ScAgZnAl in F-43m, +3% (001) biaxial strain by LDA -> mean Fermi speed 7.288 10⁵ m/s, total energy per atom referenced to zero strain 8.067 meV atom⁻¹, mean in-plane stress σ∥ (positive = tensile) 3.018 GPa
CaZrCo2 in P4/mmm, on the lattice of CaZrIr2 by r2SCAN (remark: doubtful) -> mean Fermi speed 3.368 10⁵ m/s
HfTiMoAu in P4mm by WC -> mean Fermi speed 3.811 10⁵ m/s
ZrAuGe2 in P4/mmm by PBEsol -> mean Fermi speed 6.205 10⁵ m/s, elastic stiffness constant C11 144.0 GPa, elastic stiffness constant C12 149.2 GPa, elastic stiffness constant C13 100.2 GPa, elastic stiffness constant C33 181.5 GPa, elastic stiffness constant C44 44.99 GPa